{"compound": "low-density a-InGaZnO4 (ρ = 5.53 g/cm³)", "system": "Zn atom (bonded to 4 O at 1.91 to 2.03 Å) (the higher in coupling of 2 such), defect-free, quenched sample 1", "method": "DFT (r2SCAN)", "remark": "such values missed their lab check; a learned potential made the glass", "⁶⁷Zn quadrupole coupling C_Q (eQV_zz/h) [MHz]": -14.0, "EFG tensor asymmetry": 0.89}